Calculated properties

r²SCAN+rVV10 gives single Hf atom on unsupported 1H-phase MoSe2 monolayer with a pore left by removing one Mo and its full shell of six Se (saddle-point geometry for through-sheet diffusion) an out-of-plane distance from the centre plane of the sheet of 0.72 Å, a q_Bader(Hf) of 1.71 e, a Hirshfeld spin population of Hf, N↑ − N↓ of 0.01 Bohr magnetons, a spin moment of the whole cell (N↑ − N↓) of 2 Bohr magnetons, a shortest Hf–Se interatomic distance of 2.63 Å and a shortest Hf–Mo interatomic distance of 3.19 Å.